DFT results

We ran transition-state theory on r²SCAN+rVV10 on the reaction Ge-O-H* + ZnEt2 → Ge-O-ZnEt* + C2H6 (next cycle's ligand exchange; following O-H* + GeCl4 → O-GeCl3* + HCl and then O-GeCl3* + H2O → O-GeCl2(OH)* + HCl and then O-GeCl2(OH)* + H2O → O-GeCl(OH)2* + HCl and then O-GeCl(OH)2* + H2O → O-Ge(OH)3* + HCl; the grafted Ge is bonded to one O of the surface) on α-cristobalite SiO2(101) with 4.9 single silanols per nm² (1.63 nm² cell) (remark: this method missed its lab check on barriers) and found that its log10(r/s⁻¹) per free site from the gas at 1 Torr and 100 °C is 1.3, its log10(r/s⁻¹) per free site from the gas at 1 Torr and 200 °C is 1.1, its log10(r/s⁻¹) per free site from the gas at 1 Torr and 300 °C is 1.1, its log10(r/s⁻¹) per free site from the gas at 1 Torr and 400 °C is 1.0, its log10 of the rate constant (s⁻¹) for reaction from the adsorbed state at 100 °C is 3.2 and its log10 of the rate constant (s⁻¹) for reaction from the adsorbed state at 200 °C is 5.2.